Calculated properties

HSE06 ΔSCF on r²SCAN+rVV10 geometries predicts that a C atom (in C2H6Al; bonded to 3 H and Al; one of 2 alike) of the adsorbed product of the step O-SiMe3* + Al2Me6 → O-Al2Me5* + SiMe4 (earlier: SiMe3(NMe2) binds at O-H and loses NMe2 as HNMe2) on α-cristobalite SiO2(101) with 4.9 single silanols per nm² (coverage 0.61 per nm²) (remark: its lab check passed, but had no case like this; the product may have lower forms) has an EB(C 1s) (adsorbate-free surface E_vac = 0, calibrated to one experimental line) of 288.98 eV.